Computed values

Compound	Symmetry	System	Method	Remark	Result
CoCp2 adsorbed on hydroxylated bixbyite Y2O3(111), with 3.1 bridging OH per nm²	-	coverage 0.52 per nm², intact	rev-vdW-DF2//r2SCAN+rVV10	not checked against measurements	adsorption energy E_ads (negative = exothermic) -0.76 eV
α-cristobalite SiO2(101) surface with 4.9 single silanol groups per nm²	-	C atom (bonded to 2 H, C and Al; C-C 1.54 Å, C-Al 1.95 Å) of intact adsorbed AlEt2Cl, coverage 0.61 per nm²	PBEsol ΔSCF on r2SCAN+rVV10 geometries	not checked against measurements	core-level C 1s binding-energy shift (relative to C bonded to 2 H, C and Al in gaseous AlEt2Cl) -1.13 eV
diamond-cubic Ge	Fd-3m	In on Ge's site next to N on Ge's site, at the measured lattice, charge -1, spin 1/2, about C3v symmetry, nucleus: N with 3 Ge at 2.05 to 2.06 Å and 1 In at 2.32 Å, part of the defect, 2.05 Å from the atom with the most spin	HSE06	the cell is far too small for this state; sensitive to the k-mesh	nitrogen-14 hyperfine interaction tensor eigenvalue closest to zero 150 MHz; nitrogen-14 hyperfine interaction tensor eigenvalue with the middle absolute value 150 MHz; A(¹⁴N) principal value (largest in magnitude) 153 MHz; core-polarization contribution to the ¹⁴N isotropic hyperfine coupling constant 4.28 MHz
PtSi	Pnma	free-standing (001) slab, 1.79 nm thick,, 24 atomic layers, both faces Si-terminated and cut 0.66 Å above the next Pt layer	RPBE on rescaled r2SCAN geometries	this method missed its lab check on elements' work functions	Φ 4.69 eV
AlGa7As8	F-43m	copper-for-gallium substitution (Cu_Ga), an ordered alloy, on the 4a site with 4 As neighbours at a mean 2.46 Å	DD-RSH-CAM	may be too deep; this method missed its lab check on levels	ZPL for capture of a valence-band hole (initial charge state -2) 0.96 eV; structural relaxation energy after a defect of charge -2 captures a hole 0.17 eV; average phonon energy ⟨ħω⟩ for hole trapping at a defect of charge -2 23 meV; HR factor S, lower limit (h⁺ capture, charge state -2) 7.6; classical activation energy for non-radiative capture of a hole by the defect with charge -2 0.90 eV; luminescence peak if a centre of charge -2 captures a hole radiatively 0.79 eV
Pd2Si	P-62m	chlorine at an interstitial site (Cl_i), most stable site, Cl next to 9 Pd and 2 Si, host Si displaced off the lattice sites	r2SCAN	-	Bader charge on Cl -0.52 e; chlorine atomic volume V from Bader partitioning 16.2 Å^3
intermediate in the aqueous cleavage of the Si-H bond of Si(SiH3)(OH)2-H (a cluster model of silicon) by F⁻ with NH4⁺	-	3 further explicit waters, etchant at 1 mol/L, its parts already together, associative path; at this point: adduct	B3LYP-D4/C-PCM	-	Si-H bond distance (bond to the leaving group) 1.488 Å; interatomic distance between Si and F in the new bond 1.859 Å; angle between the newly bound group and the leaving group at the reaction center 87 °
Bi3SbTe6	R-3m	arsenic-for-tellurium substitution (As_Te), an ordered alloy, on the 6c site with 3 Bi neighbours at a mean 3.07 Å, in the growth that favours it most, with chemical potentials relative to the elements of 0 eV for As and -0.2 eV for Te	r2SCAN+rVV10 with HSE06 band edges	not checked against measurements	energy of formation for net charge +1 with the electron chemical potential at the VBM 1.19 eV; energy of formation for net charge -1 with the electron chemical potential at the VBM 0.84 eV; defect formation energy with EF halfway between the VBM and CBM 0.49 eV
in-plane migration of the substitutional Cu plus Al-site vacancy pair along the Σ3 (112)[1-10] symmetric tilt boundary of IrAl with the CsCl structure	-	-	RPBE	not checked against measurements	defect segregation energy with respect to bulk IrAl (negative = bound) 0.49 eV
sapphire (Al2O3)	-	lead-for-aluminum substitution (Pb_Al), charge 0, spin 1/2, about C3 symmetry, nucleus: Al with 6 O at 1.83 to 2.01 Å, 3.37 Å from the atom with the most spin, mean of 3 alike	HSE06	the isotropic part lacks core polarization	²⁷Al isotropic hyperfine coupling constant -3.58 MHz; ²⁷Al anisotropic hyperfine constant b (A∥ = a + 2b) 0.43 MHz
Ti-substituted Hf0.5Zr0.5O2 with the tetragonal P42/nmc structure and an Ti cation fraction of 12.5%	-	clamped to the polar phase's (111) plane at +2% biaxial strain, in its own lowest orientation, one quasi-random Hf14Zr14Ti4O64 cell	PBEsol	not checked against measurements; the tetragonal cell is distorted, and is tetragonal only on average	one third of the trace of the optical dielectric tensor 5.46
Ge(001)-(2×1):Cl	-	reaction Ge2H6(g) + Cl* → GeH3* + GeH3Cl(g) (exchange with a surface group; the two bonds swap partners) at a surface Sn atom next to Ge, 2.56 nm² cell	HSE06-D3(BJ)//r2SCAN+rVV10	not checked against measurements; other bonds change too	reaction energy ΔE, separated reactants → separated products -0.42 eV; ΔE_rxn from the separated reactants to the adsorbed products, prior to desorption -0.63 eV; energy of desorption of the gaseous product 0.21 eV
the reaction MoCl5(g) + H2(g) + NH3(g) → MoN(s) + 5 HCl(g)	-	-	rev-vdW-DF2	this method missed its lab check, putting depositions too far uphill	ZPE-uncorrected reaction energy (electronic energies only) 0.37 eV; reaction free energy at 200 °C with each gas at 1 bar -1.06 eV; reaction free energy at 300 °C with each gas at 1 bar -1.30 eV; reaction free energy at 400 °C with each gas at 1 bar -1.53 eV
reaction Cu(cod)* → Cu* + cod* on Al/Cu-terminated η2-CuAl(001) (axes b < c < a)	-	cod: 1,5-cyclooctadiene	harmonic transition-state theory on optB88-vdW//rev-vdW-DF2	the same calculation in rev-vdW-DF2 missed its lab check on barriers	200 °C forward rate constant, log10(k/s⁻¹) 5.7; 300 °C forward rate constant, log10(k/s⁻¹) 7.0; 400 °C forward rate constant, log10(k/s⁻¹) 7.9; base-10 logarithm of the per-site reverse rate constant in s⁻¹ at 300 °C and unit coverages 6.0
amorphous 2:3:1 indium-gallium-zinc oxide	-	O atom (of a hydroxyl; neighbours In at 2.23 Å (which has 4 O), In at 2.28 Å (6 O), In at 2.40 Å (6 O); H at 0.978 Å; 0.98 Å from the defect) at an O vacancy holding two H (charge +2; as one H on metal and a hydroxyl; the missing O was bonded to 2 In and 1 Ga; nearest metals Ga at 1.8 Å, In at 2.1 Å, In at 2.5 Å, Ga at 2.9 Å and Zn at 3.1 Å)	HSE06 ΔSCF on r2SCAN geometries	a learned potential made the glass; without the cell's charged background, about 0.2 eV higher per unit of positive charge	oxygen 1s core-level binding energy minus its mean value in the film without defects 1.44 eV
Ga_i near the a-Al2O3/a-InGaZn4O7 interface	-	0.2 Å into the amorphous Al2O3 from interface 1, bonded to 4 O at charge +3, bonded to 3 O + 2 Zn at charge +1	r2SCAN	one site in one model; a metastable level in HSE06; not converged with the cell's size; the same calculation in HSE06 missed its lab check	Et − Ev (+2/+1), a-InGaZn4O7 1.08 eV